rev-vdW-DF2 gives N$_{3}$Sc$_{2}$Ti [I4/mmm] a density of states within about 0.4 eV of the Fermi level of 0.239 states/eV per atom. vdW-DF2 predicts that BiNbTi$_{6}$ [Amm2] has a density of states within about 0.4 eV of the Fermi level of 1.359 states/eV per atom. DFT-r2SCAN predicts that CaMgInZn4 [I-4m2] has a density of states within about 0.4 eV of the Fermi level of 0.336 states/eV per atom and an energy of mixing from CaMg2Zn4 and CaIn2Zn4 in the I4/mmm structure of -30.07 meV/atom. OFR2 predicts that Al$_{5}$Co$_{2}$Ni$_{3}$ [C2/m] has a density of states within about 0.4 eV of the Fermi level of 0.590 states/eV per atom. DFT-HSE06 predicts that Cu$_{6}$GaZn [P-6m2] has a density of states within about 0.4 eV of the Fermi level of 0.238 states/eV per atom. DFT-r2SCAN gives a neutral V$_{Pd}$ center (site 2 of 2) in AgBPd$_{2}$ [R3m] (28-atom cell) a density of states within about 0.4 eV of the Fermi level of 0.223 states/eV per atom. DFT-PBEsol predicts that a neutral missing B atom in hexagonal CaPt3PdB (calcium platinum palladium boride) [P6/mmm, hexagonal] (36-atom cell) has a density of states within about 0.4 eV of the Fermi level of 0.482 states/eV per atom. DFT-r2SCAN gives a neutral Al interstitial in V4AlSe8 [F-43m] (26-atom cell) (remark: doubtful: the cells may be in different spin or electronic states, so their differences needn't come from the stated change) a density of states within about 0.4 eV of the Fermi level of 0.328 states/eV per atom, a spin polarisation near the Fermi level of 26.48 % and a net spin moment of the cell of 6.994 μB.